Simulation summary

| Compound | System | Theory | Energy of the S = 1 state relative to the S = 2 state [kJ mol⁻¹] | Energy of the S = 0 state relative to the S = 2 state [kJ mol⁻¹] |
|---|---|---|---|---|
| gaseous Cr(tmeda)(BH4)2 | from the crystal with space group C2/c, 2 formula units per primitive cell | r2SCAN on an unrelaxed geometry taken from a crystal | 100 | 272 |